DFT results

DFT-r2SCAN predicts that In₃PdRhTi₃ (P-6) has a ΔE_f of -0.5 eV/atom. DFT-HSE06 predicts that FeLiRbBr₄ (I-4) has a highest Fe on-site moment magnitude within atom-centered spheres of 3.57 Bohr magnetons. DFT-r2SCAN gives La₃O₃S (R-3) a hole effective mass in the ab plane of 4.5 m₀ and a hole mass parallel to the c-axis of 3.4 m₀. DFT-r2SCAN predicts that Ir₄LaSr (F-43m) has a net magnetization of 0.0 μB per atom. DFT-r2SCAN gives Cu₂LaAsN (Cmcm) a shear modulus of 60.8 GPa, a modulus of elasticity of 156 GPa, a Poisson's ratio of 0.28, a ρ of 7.55 g/cm^3, a bulk modulus under hydrostatic loading of 119 GPa and an A^U of 0.14. r²SCAN+rVV10 shifted to the HSE06 gap predicts that RbAl(NH2)4 (P4/n) has a photon energy at which the direct absorption coefficient reaches 1 μm⁻¹ of 5.59 eV, a calculated absorption onset energy minus bandgap of 0.80 eV, a photon energy at which the direct absorption coefficient reaches 10 μm⁻¹ of 6.41 eV, a 589 nm absorption coefficient due to k-conserving transitions of 0.00 per μm and an ideal solar cell efficiency for a 0.5 μm thick absorber with direct absorption only of 0.0 %. r²SCAN+rVV10 gives CaSr₃Br₆Cl₂ (C2/m) a ⟨q_Bader⟩(Sr) of 1.61 e, a ⟨q_Bader⟩(Ca) of 1.57 e, a ⟨q_Bader⟩(Br) of -0.79 e and a ⟨q_Bader⟩(Cl) of -0.83 e. DFT-r2SCAN predicts that Sc₃P₂S (P-3m1) has a real relative permittivity (n² − k²) at 633 nm of 7.7 and an imaginary permittivity ε″ at 633 nm of 6.7.